Simulation summary

Task: estimate the optPBE-vdW result for Cu2SnTe3 [Imm2].
Answer: formation energy -0.13 eV per atom
Measurements on Cu2SnTe3 (phase not stated) find a formation enthalpy of -118.7 kJ/mol (298 K, EMF).

Task: estimate the HSE06+BSE result for RbNa2CuS2 [I4/mmm].
Answer: binding energy of the lowest Q = 0 exciton 0.854 eV

Task: estimate the N12 result for Al4 Mg1 Y1 [F-43m].
Answer: frequency of the lowest Γ-point optical mode (negative values denote imaginary frequencies) 174.2 cm-1

Q: What does MACE-MPA-0 (machine-learned potential) give for Ir1 Mo3 Ti4 [Pmmm]?
A: The frequency of the lowest Γ-point optical mode (negative values denote imaginary frequencies) is 76.01 cm-1.